Calculated properties

Q: What does r2SCAN+rVV10 give for the reaction AsH2* + H* → AsH* + H2(g) (elimination from an adsorbed fragment; the group's H leaves with the other site's H) at a threefold atom at the trench's edge and the dimer atom that it bears (Ga-AsH2 and As-H) on otherwise pristine GaAs(001)-(2×4)β2 (2.55 nm² surface cell) (remark: not checked against measurements; the path's product lies well above the lowest)?
A: The ΔE to the non-interacting products (reaction energy) is 1.70 eV, the surface reaction energy excluding product desorption is 1.67 eV and the energy cost of desorbing the gaseous product from the surface is 0.03 eV.

Task: estimate the ωB97X-D3(BJ) result for gaseous ZnCl(Me-amd)⁻ (doublet, anion of: chloro(N,N'-dimethylacetamidinato)zinc).
Answer: Hirshfeld charge on Zn 0.04 e, Hirshfeld charge on Cl -0.54 e, Hirshfeld charge on the N,N'-dimethylacetamidinato ligand -0.50 e, spin population (Hirshfeld) of the zinc atom 0.79, spin population (Hirshfeld) of the chlorine atom 0.07 and Hirshfeld spin population on the N,N'-dimethylacetamidinato ligand 0.13